With a collision-limit estimate on ωB97M(2)//PBE0-D3(BJ), we obtain for the gas-phase reaction [ZnH2]2 → 2 ZnH2 (remark: not checked against measurements) a log10 of an upper bound on the high-pressure rate constant in s⁻¹ (200 °C) of 9.6, a log10 of an upper bound on the high-pressure rate constant in s⁻¹ (300 °C) of 10.6 and a log10 of an upper bound on the high-pressure rate constant in s⁻¹ (400 °C) of 11.3.
With a collision-limit estimate on ωB97M(2)//PBE0-D3(BJ), we obtain for the gas-phase reaction [ScMe3]2 → 2 ScMe3 (remark: not checked against measurements) a log10 of an upper bound on the high-pressure rate constant in s⁻¹ (200 °C) of -4.0, a log10 of an upper bound on the high-pressure rate constant in s⁻¹ (300 °C) of 0.2 and a log10 of an upper bound on the high-pressure rate constant in s⁻¹ (400 °C) of 3.2.
With a collision-limit estimate on ωB97M(2)//PBE0-D3(BJ), we obtain for the gas-phase reaction GeCl4(PMe3) → GeCl4 + PMe3 (remark: not checked against measurements; at the collision or kT/h limit) a log10 of an upper bound on the high-pressure rate constant in s⁻¹ (200 °C) of 13.0.
With a collision-limit estimate on ωB97M(2)//PBE0-D3(BJ), we obtain for the gas-phase reaction Ti(MeCp)(OMe)3 → Ti(MeCp)(OMe)2 + OMe (remark: not checked against measurements) a log10 of an upper bound on the high-pressure rate constant in s⁻¹ (200 °C) of -20.4, a log10 of an upper bound on the high-pressure rate constant in s⁻¹ (300 °C) of -13.4 and a log10 of an upper bound on the high-pressure rate constant in s⁻¹ (400 °C) of -8.5.
With a collision-limit estimate on ωB97M-V//PBE0-D3(BJ), we obtain for the gas-phase reaction Ba(NEtMe)2 → Ba(NEtMe) + NEtMe (remark: not checked against measurements) a log10 of an upper bound on the high-pressure rate constant in s⁻¹ (200 °C) of -10.1, a log10 of an upper bound on the high-pressure rate constant in s⁻¹ (300 °C) of -4.9 and a log10 of an upper bound on the high-pressure rate constant in s⁻¹ (400 °C) of -1.3.
With a collision-limit estimate on ωB97M(2)//PBE0-D3(BJ), we obtain for the gas-phase reaction AsH2(iBu) → AsH2 + iBu (remark: not checked against measurements) a log10 of an upper bound on the high-pressure rate constant in s⁻¹ (200 °C) of -10.0, a log10 of an upper bound on the high-pressure rate constant in s⁻¹ (300 °C) of -5.0 and a log10 of an upper bound on the high-pressure rate constant in s⁻¹ (400 °C) of -1.4.
With a collision-limit estimate on ωB97M-V//PBE0-D3(BJ), we obtain for the gas-phase reaction MoCl3(OiPr)2 → MoCl3(OiPr) + OiPr (remark: not checked against measurements; unsure, as CCSD(T) disagrees) a log10 of an upper bound on the high-pressure rate constant in s⁻¹ (200 °C) of -7.6, a log10 of an upper bound on the high-pressure rate constant in s⁻¹ (300 °C) of -2.7 and a log10 of an upper bound on the high-pressure rate constant in s⁻¹ (400 °C) of 0.7.
Calculations on the gas-phase reaction AlMe2(OEt) → AlMe2 + OEt with a collision-limit estimate on ωB97M-V//PBE0-D3(BJ) (remark: not checked against measurements) yield a log10 of an upper bound on the high-pressure rate constant in s⁻¹ (200 °C) of -35.1, a log10 of an upper bound on the high-pressure rate constant in s⁻¹ (300 °C) of -25.6 and a log10 of an upper bound on the high-pressure rate constant in s⁻¹ (400 °C) of -19.0.